Computed values

CH2N4 in P1 was studied in GAM (remark: doubtful), where its orientationally averaged effective hole mass (harmonic average) equals 2.362 m_0. Within GGA-PBEsol, PbGe3Te4 in R-3m is found to have an orientationally averaged effective hole mass (harmonic average) of 0.047 m_0. Within MN15-L, CIN in No. 160 (under an applied pressure of 4 GPa) is found to have an orientationally averaged effective hole mass (harmonic average) of 2.337 m_0. Within PBEsol+D3, PbMg5Se4Te2 in P3m1 is found to have an orientationally averaged effective hole mass (harmonic average) of 0.521 m_0. K3Tl3H4F2 in No. 5 (same cell size and shape as Cs3K3H4F2) was studied in BEEF-vdW (remark: doubtful), where its orientationally averaged effective hole mass (harmonic average) equals 0.687 m_0. Within HISS, ZnCoC4N4Se4 in I-4 is found to have an orientationally averaged effective hole mass (harmonic average) of 2.618 m_0 and a largest local magnetic moment (spin contribution) of 2.535 Bohr magnetons. Within mBJ, zinc-blende BeS in No. 216 ((111)-plane biaxial strain: +1.5%) is found to have an orientationally averaged effective hole mass (harmonic average) of 0.573 m_0. VOBr3 in No. 39 was studied in r²SCAN (remark: doubtful), where its orientationally averaged effective hole mass (harmonic average) equals 1.913 m_0.